Calculated properties

At the PBEsol on r2SCAN+rVV10 geometries level, a free-standing (100) film of 6 cation layers cut from polar orthorhombic (Pca21) ZrO2 (polar axis c, 1×2 cell, bare, doped with 2 Dy for Zr and 1 O vacancy per 51 Å² cell, dopants in the second cation layer) (remark: not checked against measurements; the doped film is only metastable) shows a solution energy (taking up bixbyite Dy2O3 and giving off monoclinic ZrO2) of 0.392 eV per Dy and a change on doping in the vacuum-level step (face near the dopants minus far face) of -0.35 eV.
At the r2SCAN+rVV10 level, a free-standing (001) slab of monoclinic (P21/c) HfO2 with 6 cation layers (2×1 cell, bare, 2 Dy and 1 V_O per 53 Å² cell with Dy substituted for Hf, dopants in the middle layers) (remark: not checked against measurements) shows a solution energy (taking up bixbyite Dy2O3 and giving off monoclinic HfO2) of 0.826 eV per Dy and a magnitude of the change on doping in the vacuum-level step of 0.48 eV.
According to LDA on r2SCAN+rVV10 geometries, a free-standing (101) film of 6 cation layers cut from tetragonal (P42/nmc) Hf0.5Zr0.5O2 (indexed on a 3.6 × 3.6 × 5.2 Å cell, Hf and Zr in alternate planes, bare, doped with 2 Dy for Hf and 1 O vacancy per 45 Å² cell, dopants in the middle layers) (remark: not checked against measurements; the doped film is only metastable; includes a rearrangement of a face) has a solution energy (taking up bixbyite Dy2O3 and giving off monoclinic HfO2) of -0.263 eV per Dy and a magnitude of the change on doping in the vacuum-level step of 0.42 eV.
According to PBEsol on r2SCAN+rVV10 geometries, an unsupported (110) slab of rutile TiO2 (space group P42/mnm) containing 6 cation layers (2×1 cell, bare, 2 Dy on Ti sites and 1 O vacancy per 38 Å² cell, dopants in the outermost cation layer) (remark: not checked against measurements; includes a lasting rearrangement of the host) has a solution energy (taking up bixbyite Dy2O3 and giving off rutile TiO2) of 0.342 eV per Dy and a change on doping in the vacuum-level step (face near the dopants minus far face) of -0.49 eV.